DFT results

formula & symmetry & method & result \\
\hline
Ir2ZrSSe5 & Cm & optB88-vdW & density of states within about 0.2 eV of the Fermi energy 0.483 states/eV per atom \\
CsPbBiI6 & P312 & r2SCAN & calculated density 4.443 g/cm^3; average nearest-neighbour interatomic distance 3.203 angstrom; a 8.159 angstrom; c lattice constant 8.496 angstrom; average nearest-neighbor distance at the 2-coordinate I site 3.172 angstrom \\
Pb2Ba & P-3m1 & r2SCAN & minimum optical phonon frequency ω_min at the Γ point (imaginary modes negative) 75.12 cm^-1 \\
Fe3Co2 & C2/m & MEAM (force field) & bulk modulus B0 200 GPa \\